Calculations on GaCl in C2/m (+1.2% shear, axes [100] and [010]) with HSE06+D3 yield a mean distance to the closest neighbouring atom of 2.406 Å, a shortest bond length from Cl to its first coordination sphere of 2.406 Å and a longest Cl–X distance (X = first-shell neighbor) of 2.408 Å.
With r²SCAN, we obtain for BaLa3Pd in I4mm (on the lattice of BaSr3Pd) a mean distance to the closest neighbouring atom of 3.047 Å and a mean distance between the La site and its first-shell neighbors of 3.036 Å.